Simulation summary

1. P substituting for Ge at the NiGe(001)/Ge(001) interface, 1.03×10¹⁴/cm²: HSE06 (remark: the Fermi level reaches a band edge; an idealized interface; the same calculation in r2SCAN failed its lab check) electron Schottky barrier height 0.70 eV, ΦBp 0.04 eV
2. Y2MoO6(110) contacted by Pd(111): r2SCAN+rVV10 with HSE06 band edges (remark: this method failed a lab check: a barrier's change between two metals on one substrate) Schottky barrier height for electrons 1.32 eV, Schottky barrier height for holes 2.01 eV
3. VAu2 contact to Ge(110): r2SCAN with HSE06 band edges (remark: this method failed its lab check) Schottky barrier height for electrons 0.65 eV, Schottky barrier height for holes 0.00 eV
4. 1L-GaSe/Nb2CS2 interface: r2SCAN+rVV10 with HSE06 band edges (remark: this method failed a lab check: a barrier's change between two contacts, against spectra) Schottky barrier height for electrons 2.179 eV, Schottky barrier height for holes 0.809 eV
5. ScPd contact to 4H-SiC(000-1): r2SCAN with HSE06 band edges (remark: this method failed its lab check) Schottky barrier height for electrons 1.57 eV, Schottky barrier height for holes 1.56 eV
6. HfW2 contact to AlGaSb2(110): r2SCAN with HSE06 band edges (remark: this method failed its lab check) Schottky barrier height for electrons 0.36 eV, Schottky barrier height for holes 0.49 eV
7. SnO2(100) contacted by Hf2Ge(211): r2SCAN+rVV10 with HSE06 band edges (remark: this method failed a lab check: a barrier's change between two metals on one substrate) Schottky barrier height for electrons -0.53 eV, Schottky barrier height for holes 3.38 eV
8. Cu3PSe4(010) contacted by cubic La(111): r2SCAN+rVV10 with HSE06 band edges (remark: this method failed a lab check: a barrier's change between two metals on one substrate) Schottky barrier height for electrons 0.08 eV, Schottky barrier height for holes 0.99 eV
9. In substituting for Ge at the NiGe(001)/Ge(001) interface, 1.03×10¹⁴/cm²: HSE06 (remark: the Fermi level reaches a band edge; this method puts another site lower; an idealized interface; the same calculation in r2SCAN failed its lab check) electron Schottky barrier height 0.74 eV, ΦBp 0.00 eV
10. TiN on 4H-SiC(000-1): r2SCAN with HSE06 band edges (remark: this method failed its lab check) Schottky barrier height for electrons 0.35 eV, Schottky barrier height for holes 2.79 eV
11. HfSi on CdZnTe2(001): r2SCAN with HSE06 band edges (remark: this method failed a lab check: a barrier's change between two contacts on one III–V crystal; this method failed a lab check: a barrier's change between two nitrides or other such compounds on Si or Ge) Schottky barrier height for electrons 1.00 eV, Schottky barrier height for holes 0.47 eV
12. InSe(0001) [P6_3/mmc] contacted by HfB2(0001): r2SCAN+rVV10 with HSE06 band edges (remark: this method failed a lab check: a barrier's change between two metals on one substrate) Schottky barrier height for electrons 0.54 eV, Schottky barrier height for holes 0.58 eV